Simulation summary

bare Al(111) slab, C atom (in C11H10Co2O5; bonded to H, C and 2 Co) of the adsorbed product of the step CCTBA → CO* + C11H10Co2O5* (CCTBA dissociates at its Co-C bond), adsorbed at a surface density of 0.91 × 10¹⁴ per cm² by RPBE ΔSCF on r2SCAN+rVV10 geometries (remark: not checked against measurements; the product may have lower forms; a charge-transfer final state, so the main line may lie higher) => core-level C 1s binding-energy shift (relative to C bonded to H, C and 2 Co in gaseous CCTBA, after adding the adsorbate-free surface's work function) -1.89 eV
gas-phase ligand exchange Ir(Me-amd)(CO)2 + SiH3N(CH3)2 → Ir(N(CH3)2)(CO)2 + SiH3N(C(CH3)(NCH3))(CH3), Me-amd: N,N'-dimethylacetamidinate by r2SCAN-D4//ωB97X-D3(BJ) (remark: not checked against measurements; a far lower saddle may exist) => TS enthalpy at 298 K relative to separated reactants (singlet pathway, step 2 of 2) 63.9 kJ mol⁻¹